## β-Si3N4(0001) surface terminated with 6.0 NH2 and 6.0 NH per nm², band of the bend of NH bonded to two Si (the lower in wavenumber of 2 such; one mode per cell) at the reacting site before the step N-H* + SiMe2(NMe2)2 → N-SiMe2(NMe2)* + HNMe2, 1.5 nm² per periodic cell
r2SCAN+rVV10 results
remark: such values missed their lab check in r2SCAN+rVV10; less sure, as it couples to atoms that were held
harmonic wavenumber: 772 cm-1